At the r2SCAN-L level, tetragonal yttrium orthoniobate (I4<sub>1</sub>/a) (+1.6% biaxial strain in the (001) plane) shows an energy relative to the unstrained cell of 5.718 meV/atom and a mean in-plane stress, positive in tension of 4.946 GPa.

According to optB86b-vdW, Ni<sub>2</sub>RhY (C2/m) has a density of states within about 0.4 eV of the Fermi level of 1.136 states/eV per atom, a spin polarisation near the Fermi level of -20.87 % and a largest spin moment on one atom of 0.331 μB.

According to DFT (PBEsol), Pd5Hg (Cmmm) has an elastic Debye temperature of 265.2 K.

According to r2SCAN0, HgZnCuBTe<sub>4</sub> (I-4) has a calculated smallest direct gap of 1.921 eV.

According to DFT (r2SCAN), SnAu<sub>2</sub>BaTe<sub>4</sub> (I222) has a volume of 36 Å³ per atom.

According to DFT (PBEsol), In<sub>6</sub>Ti (Fm-3m) has a volume of 24 Å³ per atom.

According to DFT (r2SCAN), MnP-type nickel monogermanide (-3% biaxial strain in the (001) plane) (remark: without LO-TO splitting) has a top optical phonon of 298 cm⁻¹.

At the DD-r2SCANH level, BSeF (Amm2) shows a calculated smallest direct gap of 4.923 eV.